Calculated properties

According to r2SCAN with HSE06 band edges, a film of Er3Si5 on Si (001), with Bi segregated at the interface (remark: this method failed its lab check; 4f levels left out) has a barrier height Φ_Bn of 0.40 eV and a barrier height Φ_Bp of 0.72 eV.

According to r2SCAN+rVV10 with HSE06 band edges, a Cu (110) contact to RbIO3 (11-20) (remark: this method failed a lab check: a barrier's change between two metals on one substrate) has a barrier height Φ_Bn of 0.52 eV and a barrier height Φ_Bp of 3.07 eV.

At the r2SCAN+rVV10 with HSE06 band edges level, the monolayer SnS/Sn (101) interface (remark: this method failed a lab check: a barrier's change between two contacts, against spectra) shows a barrier height Φ_Bn of 0.922 eV and a barrier height Φ_Bp of 1.216 eV.

At the r2SCAN with HSE06 band edges level, a film of Pt2Ga3 on AlN (000-1) (remark: this method failed its lab check) shows a barrier height Φ_Bn of 2.89 eV and a barrier height Φ_Bp of 2.72 eV.

According to r2SCAN+rVV10 with HSE06 band edges, a hexagonal Co (0001) contact to AgScO2 (0001) (remark: this method failed a lab check: a barrier's change between two metals on one substrate) has a barrier height Φ_Bn of 2.94 eV and a barrier height Φ_Bp of 0.58 eV.

At the r2SCAN+rVV10 with HSE06 band edges level, monolayer SnO on Al(111) (remark: this method failed a lab check: a barrier's change between two contacts, against spectra) shows a barrier height Φ_Bn of 1.589 eV and a barrier height Φ_Bp of 2.399 eV.

At the r2SCAN+rVV10 with HSE06 band edges level, a film of Ni (111) on Zr-terminated CaZrO3 (010) shows a barrier height Φ_Bn of 2.42 eV.

At the r2SCAN+rVV10 with HSE06 band edges level, a Cu (100) contact to BaO2 (001) (remark: this method failed a lab check: a barrier's change between two metals on one substrate) shows a barrier height Φ_Bn of 2.30 eV and a barrier height Φ_Bp of 1.56 eV.

At the r2SCAN with HSE06 band edges level, a film of MgCu2 on α-Ga2O3 (0001) (remark: this method failed its lab check) shows a barrier height Φ_Bn of 0.31 eV and a barrier height Φ_Bp of 4.32 eV.

At the r2SCAN with HSE06 band edges level, a film of Rh2Si on c-BN (001) (remark: this method failed its lab check) shows a barrier height Φ_Bn of 3.25 eV and a barrier height Φ_Bp of 2.53 eV.

At the r2SCAN with HSE06 band edges level, a film of W on InAs (110) (remark: this method failed a lab check: a barrier's change between two contacts on one III–V crystal; this method failed a lab check: a barrier's change between two nitrides or other such compounds on Si or Ge) shows a barrier height Φ_Bn of -0.30 eV and a barrier height Φ_Bp of 0.55 eV.

At the r2SCAN with HSE06 band edges level, a film of Ti2Ga3 on CdSe (0001) (remark: this method failed its lab check) shows a barrier height Φ_Bn of -0.55 eV and a barrier height Φ_Bp of 1.96 eV.